Calculated properties

At the r2SCAN+rVV10 with HSE06 band edges level, 1L-PtSSe/1L-tungsten diselenide (remark: this method failed a lab check: barrier for holes) shows an E_v(WSe2) - E_v(PtSSe) of 0.727 eV.

According to r2SCAN meta-GGA, Al-doped type-B NiSi2/Si(111) interface (Al on Si site) (1.95 × 10¹⁴ atoms per square centimeter) (remark: an idealized interface; this method failed its lab check) has a total energy with the impurity replacing Si in the interior of Si minus that with it at the main interface site of 1.51 eV, a relative energy ΔE (Si site, Si atomic layer 6, main interface site = 0) of 1.51 eV, an energy for Si-site substitution in the third atomic layer of Si with respect to the main interfacial site of 1.47 eV, a relative energy E_rel on a lattice site in the 1st atomic plane of Si (main interface site taken as zero) of 1.37 eV, a relative energy E_rel at the silicon site in the 1st atomic plane of NiSi2 (main interface site taken as zero) of 0.51 eV and an energy relative to the main interface site (Si site, third atomic layer of NiSi2) of 0.00 eV.